Computed values

crystal & symmetry & method & theoretical band gap [eV] \\
\hline
ordered K$_{0.5}$Li$_{1.5}$Se & P$\bar{3}$m1 & hybrid DFT (HSE06) & 3.95 \\
YOBr (yttrium oxybromide) & R$\bar{3}$m & hybrid DFT (HSE06) & 4.91 \\